Computed values

r²SCAN predicts that monoclinic Mo8Ti in C2/m (remark: metallic, and in good metals electrons carry most of the heat) has a Pugh ratio (K/G) of 2.29, a longitudinal wave speed cL of 6.46 km s⁻¹, a sound velocity vT (shear mode) of 3.39 km s⁻¹, an average elastic wave velocity vm of 3.79 km s⁻¹, a Debye characteristic temperature of 452 K and a glass limit of κ_lat of 1.2 W/mK.

r²SCAN+U+rVV10 predicts that monoclinic Na2Mn2(C2O4)(SO3)2·2H2O in C2/c has a Pugh ratio (K/G) of 3.14, a longitudinal wave speed cL of 5.40 km s⁻¹, a sound velocity vT (shear mode) of 2.56 km s⁻¹, an average elastic wave velocity vm of 2.88 km s⁻¹, a Debye characteristic temperature of 379 K and a glass limit of κ_lat of 1.1 W/mK.

r²SCAN predicts that monoclinic SnAu7 in C2/m (remark: metallic, and in good metals electrons carry most of the heat) has a Pugh ratio (K/G) of 10.5, a longitudinal wave speed cL of 2.96 km s⁻¹, a sound velocity vT (shear mode) of 0.86 km s⁻¹, an average elastic wave velocity vm of 0.98 km s⁻¹, a Debye characteristic temperature of 111 K and a glass limit of κ_lat of 0.38 W/mK.

r²SCAN gives Ca2PdSi3 in Fmmm (remark: metallic, and in good metals electrons carry most of the heat) a Pugh ratio (K/G) of 1.62, a longitudinal wave speed cL of 6.17 km s⁻¹, a sound velocity vT (shear mode) of 3.59 km s⁻¹, an average elastic wave velocity vm of 3.98 km s⁻¹, a Debye characteristic temperature of 431 K and a glass limit of κ_lat of 0.98 W/mK.